First-principles data

When the isolated neutral O–Cr diatomic system (lowest-energy spin-unrestricted solution found) is calculated with scalar-relativistic CCSD(T) (remark: unlike r2SCAN's), the number of spin-up minus spin-down electrons with the atoms 0.125 Å apart is 0.00, the number of spin-up minus spin-down electrons with the atoms 0.15 Å apart is 0.00, the number of spin-up minus spin-down electrons with the atoms 1.2 Å apart is 2 and the number of spin-up minus spin-down electrons with the atoms 1.3 Å apart is 2.
We ran scalar-relativistic r²SCAN on the isolated neutral C–S diatomic system (lowest-energy spin-unrestricted solution found) and found that its number of spin-up minus spin-down electrons with the atoms 0.8 Å apart is 0.00, its number of spin-up minus spin-down electrons with the atoms 0.9 Å apart is 0.00, its number of spin-up minus spin-down electrons with the atoms 1 Å apart is 0.00, its number of spin-up minus spin-down electrons with the atoms 1.1 Å apart is 0.00, its number of spin-up minus spin-down electrons with the atoms 1.2 Å apart is 0.00 and its number of spin-up minus spin-down electrons with the atoms 1.3 Å apart is 0.00.
We ran scalar-relativistic MP2 on the isolated neutral Cd–Hf diatomic system (lowest-energy spin-unrestricted solution found) (remark: unlike r2SCAN's) and found that its number of spin-up minus spin-down electrons with the atoms 2 Å apart is 2.
We ran scalar-relativistic LDA on the isolated neutral V–In diatomic system (lowest-energy spin-unrestricted solution found) (remark: unlike r2SCAN's) and found that its number of spin-up minus spin-down electrons with the atoms 0.45 Å apart is 0.00, its number of spin-up minus spin-down electrons with the atoms 1.1 Å apart is 2 and its number of spin-up minus spin-down electrons with the atoms 1.2 Å apart is 2.
We ran scalar-relativistic r²SCAN on the isolated neutral Zr–La diatomic system (lowest-energy spin-unrestricted solution found) and found that its number of spin-up minus spin-down electrons with the atoms 1.4 Å apart is 3, its number of spin-up minus spin-down electrons with the atoms 1.5 Å apart is 3, its number of spin-up minus spin-down electrons with the atoms 1.6 Å apart is 3, its number of spin-up minus spin-down electrons with the atoms 1.8 Å apart is 1 and its number of spin-up minus spin-down electrons with the atoms 2 Å apart is 1.
We ran scalar-relativistic MP2 on the isolated neutral Li–Lu diatomic system (lowest-energy spin-unrestricted solution found) (remark: unlike r2SCAN's) and found that its number of spin-up minus spin-down electrons with the atoms 0.125 Å apart is 4 and its number of spin-up minus spin-down electrons with the atoms 0.35 Å apart is 2.
When an isolated pair of neutral Ne and Lu atoms (lowest electronic state found, spin-unrestricted) is calculated with scalar-relativistic MP2 (remark: unlike r2SCAN's), the number of spin-up minus spin-down electrons with the atoms 0.8 Å apart is 3.
We ran scalar-relativistic r²SCAN on an isolated pair of neutral B and Cd atoms (lowest electronic state found, spin-unrestricted) and found that its number of spin-up minus spin-down electrons with the atoms 0.9 Å apart is 3, its number of spin-up minus spin-down electrons with the atoms 1 Å apart is 3, its number of spin-up minus spin-down electrons with the atoms 1.1 Å apart is 3, its number of spin-up minus spin-down electrons with the atoms 1.2 Å apart is 3, its number of spin-up minus spin-down electrons with the atoms 1.3 Å apart is 3 and its number of spin-up minus spin-down electrons with the atoms 1.4 Å apart is 3.
We ran scalar-relativistic CCSD(T) on an isolated pair of neutral N and Hf atoms (lowest electronic state found, spin-unrestricted) (remark: less sure, as one determinant describes the pair poorly; unlike r2SCAN's) and found that its number of spin-up minus spin-down electrons with the atoms 0.8 Å apart is 1.
When an isolated pair of neutral Ca and Ga atoms (lowest electronic state found, spin-unrestricted) is calculated with scalar-relativistic Hartree-Fock (remark: unlike r2SCAN's), the number of spin-up minus spin-down electrons with the atoms 0.3 Å apart is 3, the number of spin-up minus spin-down electrons with the atoms 1.1 Å apart is 3, the number of spin-up minus spin-down electrons with the atoms 1.2 Å apart is 3, the number of spin-up minus spin-down electrons with the atoms 1.3 Å apart is 3, the number of spin-up minus spin-down electrons with the atoms 1.4 Å apart is 3 and the number of spin-up minus spin-down electrons with the atoms 1.5 Å apart is 3.
When the isolated neutral As–Ta diatomic system (lowest-energy spin-unrestricted solution found) is calculated with scalar-relativistic r²SCAN (remark: spin-contaminated, so the true ground state's may differ), the number of spin-up minus spin-down electrons with the atoms 1.2 Å apart is 2, the number of spin-up minus spin-down electrons with the atoms 1.6 Å apart is 0.00, the number of spin-up minus spin-down electrons with the atoms 1.8 Å apart is 0.00 and the number of spin-up minus spin-down electrons with the atoms 2 Å apart is 0.00.
We ran scalar-relativistic CCSD(T) on the isolated neutral V–Xe diatomic system (lowest-energy spin-unrestricted solution found) (remark: unlike r2SCAN's) and found that its number of spin-up minus spin-down electrons with the atoms 2 Å apart is 3, its number of spin-up minus spin-down electrons with the atoms 2.2 Å apart is 3 and its number of spin-up minus spin-down electrons with the atoms 3 Å apart is 3.